Within r2SCAN, a Si vacancy (V_Si) near the interface of a coherent Si0.5Ge0.5 film on Si(001) (3.5 Å into Si0.5Ge0.5 from interface 1, local environment 2 Ge + 2 Si) (remark: one site in one model; the same calculation in HSE06 missed its lab check) is found to have an effective correlation energy U (charge -1) of 0.11 eV.
the reaction Ti(CH3CH(CH3)O)(CH3C(CH3)O)* → Ti(CH3CH(CH3)O)* + CH3C(CH3)O* on Si-terminated C54-TiSi2(111) was studied in rev-vdW-DF2 (remark: the barrier may be too low, as DFT didn't follow the whole path), where its Ti-O distance in the transition state (breaking bond) equals 2.54 Å, its magnitude of the transition state's imaginary frequency (rigid slab) equals 61 cm-1, its net Bader charge on the adsorbate in the transition state equals 0.76 e and its zero-point correction to the forward barrier equals -0.03 eV.
Within r2SCAN+rVV10//rev-vdW-DF2, dissociation of adsorbed CHOH into adsorbed COH and an adsorbed H atom on Si-terminated MnP-type RhSi(011) (axes b < a < c) (remark: the same calculation in rev-vdW-DF2 missed its lab check) is found to have an activation barrier from the adsorbed reactant of 1.44 eV.
The ligand transfer O* + SOCl2 → O-SOCl* + Cl*, which hands Cl to a top Si atom (originally bonded to 4 O) on a-SiO2 carrying 1.4 free OH nm⁻² (1.45 nm² surface cell) was studied in transition-state theory on rev-vdW-DF2//r2SCAN+rVV10 (remark: not checked against measurements; one patch of a glass that a learned potential made; the barrier may be largely the molecule's release from another site; the site is in a strained three-membered ring; the surface is metastable, as it has a lower form), where its log10 of the rate of crossing the barrier in s⁻¹ (from the gas at 1 Torr, per free site, 150 °C) equals -10.8, its log10 of the rate of crossing the barrier in s⁻¹ (from the gas at 1 Torr, per free site, 250 °C) equals -8.7, its log10 of the rate of crossing the barrier in s⁻¹ (from the gas at 1 Torr, per free site, 350 °C) equals -7.2, its log10 of the rate constant of crossing the barrier in s⁻¹ (from the adsorbed state, 150 °C) equals -4.8, its log10 of the rate constant of crossing the barrier in s⁻¹ (from the adsorbed state, 250 °C) equals -1.3 and its log10 of the rate constant of crossing the barrier in s⁻¹ (from the adsorbed state, 350 °C) equals 1.0.
Within ωB97M-V//r2SCAN+rVV10, the reaction Ni* + NMe3(g) → Ni(NMe3)* at a top Ni atom (originally bonded to 5 Cl) on NiCl2(10-14) (1.44 nm² cell) (remark: not checked against measurements) is found to have a reaction energy of the ligand's uptake of -1.33 eV.
the gas-phase dissociative ionization e⁻ + GeMe(CF3) → GeMe⁺ + CF3 + 2 e⁻ was studied in CCSD(T)//ωB97X-D3(BJ) (remark: not checked against measurements), where its thermochemical threshold energy at 0 K equals 9.84 eV.
Within DD-r2SCAN + one-dimensional multiphonon theory with HSE06 coupling, interstitial O in InGaZnO4 in P2/m (with its cations ordered, net spin 1 μB at charge -1 and 0 μB at charge -2) (remark: one charge is never the lowest (negative U); such values missed their lab check badly, and real capture can be far faster) is found to have a direct multiphonon capture cross-section at 300 K (electron capture at charge -1) of 2.5e-17 cm².
Within r2SCAN+rVV10, a surface O atom (bonded to 3 Zr, and to Mo of the adsorbate; 1.1 Å below the adsorbate-free surface's top heavy atom) beside the adsorbed product of the step O-H* + MoO2Cl2 → O-MoO2Cl* + HCl on hydroxylated m-ZrO2(-111) at a bridging OH coverage of 4.5 nm⁻² (coverage = 0.75/nm2) (remark: the product may have lower forms) is found to have a shortest bond length O-Zr of 2.21 Å, a longest bond length O-Zr of 2.24 Å and a bond length O-Mo (to the adsorbate) of 2.14 Å.
Within HSE06 on r2SCAN geometries, a Ga atom (neighbours O at 1.86, 1.86 and 1.88 Å; nearest metal Ga at 2.76 Å; 1.92 Å from the defect) with the most spin in its sphere at an O vacancy (charge +1; the missing O was bonded to 4 Ga; nearest metals Ga at 1.9 Å, Ga at 2.3 Å, Ga at 2.3 Å, Ga at 2.4 Å and Ga at 3.2 Å) in amorphous indium gallium oxide with an atomic In:Ga ratio of 1:2 (remark: not checked against measurements; a learned potential made the glass; this method's Ga and In couplings were 30 to 70% too small in two measured radicals; the isotropic part lacks core polarization; this form is never the stable one in HSE06) is found to have an isotropic ⁶⁹Ga hyperfine coupling of 2059 MHz, a principal ⁶⁹Ga hyperfine value (smallest in size) of 1977 MHz, a principal ⁶⁹Ga hyperfine value (middle in size) of 1978 MHz and a principal ⁶⁹Ga hyperfine value (largest in size) of 2223 MHz.
Ir_6 cluster on monolayer WS2 (unreacted with the surface) was studied in PBEsol (remark: the same calculation in r2SCAN+rVV10 missed its lab check), where its energy of the heaped or upright form less the flat-lying form equals -0.85 eV.
the MoO2⁺ + OH⁻ channel in the electron-impact ion-pair dissociation of gas-phase MoO2(OH) was studied in ωB97M-V//ωB97X-D3(BJ) (remark: not checked against measurements), where its thermochemical threshold energy at 0 K equals 11.78 eV.
Within r2SCAN+rVV10, the reaction Zr(C2H5)* + F* + Zn(C2H5)2(g) → Zr(C2H5)2* + ZnF(C2H5)(g) at a top Zr atom (originally bonded to 6 F) on beta-ZrF4 (-111) (1.80 nm² surface cell) (remark: not checked against measurements) is found to have a reaction energy of the ligand's uptake of 1.68 eV.
A C atom (bonded to H, N and C; one of 2 alike) of intact adsorbed pyridine on am-Al2O3 with a surface F concentration of 7.2 at./nm² (coverage = 0.90/nm2) was studied in r2SCAN ΔSCF on r2SCAN+rVV10 geometries (remark: its lab check passed, but had no case like this; one small patch, and a learned potential made the glass; the surface is metastable, as it has a lower form), where its core-level C 1s binding energy (from the vacuum level of the adsorbate-free surface, calibrated to one measured line) equals 292.69 eV.
Within B2GP-PLYP-D3(BJ)//ωB97X-D3(BJ), the gas-phase dissociative ionization e⁻ + ScCl3(NHMe2) → ScCl2(NHMe2)⁺ + Cl + 2 e⁻ (remark: not checked against measurements) is found to have a thermochemical threshold energy at 0 K of 11.37 eV.
tetragonal (P42/nmc) HfO2 co-doped with 9.38 at.% La and 9.38 at.% P (cation basis) (zero stress, one Hf26La3P3O64 special quasirandom structure (SQS)) was studied in LDA (remark: the same calculation in r2SCAN+rVV10 missed its lab check; the tetragonal cell is distorted, and is tetragonal only on average), where its mean static permittivity (at fixed strain) equals 31.6, its lowest principal static permittivity (at fixed strain) equals 25.0, its middle principal static permittivity (at fixed strain) equals 29.2 and its highest principal static permittivity (at fixed strain) equals 40.6.
Within r2SCAN+rVV10//rev-vdW-DF2, the reaction N2H4* + O* → NH2NH* + OH* on Mo(110) (remark: the same calculation in rev-vdW-DF2 missed its lab check; the barrier may be too low, as DFT didn't follow the whole path) is found to have an activation barrier from the separately adsorbed reactants of 0.74 eV.
one indium atom incorporated on the titanium sublattice of Al3Ti at 1.3 Å below the aluminum-terminated (110) face (indium relaxes away from the ideal site) was studied in RPBE on rescaled rev-vdW-DF2 geometries (remark: the same calculation in rev-vdW-DF2 missed its lab check on pure metals; not fully relaxed), where its substitution energy (In taken from gaseous InH3 minus 3/2 H2, Ti returned to solid Ti) equals 0.00 eV and its segregation energy (from the like site 4.0 Å deep, negative if this site is favored) equals -0.47 eV.
Within HSE06 on r2SCAN geometries, slip by 1/2[1-10] on the (111) plane in ZnTe in F-43m (shuffle set, 2% biaxial tensile strain in the slip plane) (remark: not checked against measurements) is found to have a unstable stacking fault energy (relaxed only along the normal) of 768 mJ/m².
Within r2SCAN+rVV10 on r2SCAN geometries, an added Mo atom in a-GeO2 (charge state +1, averaged over cells) (remark: not checked against measurements; a learned potential made the glass; charge or spin leaves the guest in some cells; a lower path may be missing) is found to have a barrier to migrate 10 Å from its lowest site of 4.92 eV.
the aqueous-phase oxidation of Si(OH)3-SiH3 (a model cluster for silicon) by ClO⁻ at the Si-Si bond (microsolvated by 3 additional waters, 1 mol/L etchant, concerted oxidation) was studied in ωB97M-V/SMD//B3LYP-D4 (remark: this method missed its lab check), where its Gibbs energy barrier at 25 °C (largest rise from the reactants or any minimum reached first) equals 34.7 kJ/mol, its log10 of the Eyring rate per bond in s⁻¹ (25 °C, 1 mol/L of etchant) equals 6.7 and its log10 of the second-order Eyring rate constant per bond in L mol⁻¹ s⁻¹ (25 °C, dilute limit) equals 6.7.
Within r2SCAN, a Zn atom (neighbours O at 1.89, 1.96 and 2.19 Å; nearest metal Ga at 2.52 Å; 4.31 Å from the defect) with the most spin in its sphere at an O vacancy holding one H (charge 0; as H on metal; the missing O was bonded to 3 Ga; nearest metals Ga at 1.5 Å, Ga at 2.0 Å, Ga at 2.7 Å, Zn at 2.8 Å and Zn at 3.4 Å) in amorphous Ga-Zn oxide (Ga:Zn = 2:1) (remark: not checked against measurements; a learned potential made the glass; the isotropic part lacks core polarization; this form is never the stable one in HSE06) is found to have an isotropic ⁶⁷Zn hyperfine coupling of 531 MHz, a principal ⁶⁷Zn hyperfine value (smallest in size) of 518 MHz, a principal ⁶⁷Zn hyperfine value (middle in size) of 520 MHz and a principal ⁶⁷Zn hyperfine value (largest in size) of 554 MHz.
wurtzite Al0.75Sc0.25N containing 8.33 at.% lanthanum relative to total cations (zero stress, one Al32Sc12La4N48 special quasirandom structure (SQS)) was studied in PBEsol, where its longitudinal sound speed along c at open circuit equals 8.16 km/s.
Within LAK, Li2PtGa in F-43m (crystal structure from r2SCAN) is found to have a ballistic conductance per area (across the (001) plane) of 0.905 ×10¹⁵ S/m², a ballistic conductance per area (across the (110) plane) of 0.859 ×10¹⁵ S/m² and a ballistic conductance per area (across the (111) plane) of 0.853 ×10¹⁵ S/m².
Within HSE06, a Si dangling bond (backed by three Si, a model of the Pb1 centre) near the interface of Si4O5N2 on Si(001) (1.0 Å into the Si from interface 2, total charge 0, reaction: among the atoms of Si-F + H2O, a step that breaks Si-F and Si-O and forms Si-O and Si-F) (remark: one path at one site in one model; a more direct path may be much lower; not checked against measurements) is found to have a forward barrier of 2.42 eV and a reverse barrier of 1.57 eV.